We ran r²SCAN on Pb substituting for Al (site 2 of 2) in LiAgAl2Se4 (I-4) (1 in 8) (remark: doubtful: a missing or small moment may come from starting with too little spin, or none) and found that its computed maximum gap around the Fermi energy is 1.628 eV and its computed E_LUMO − E_HOMO is 0.000 eV.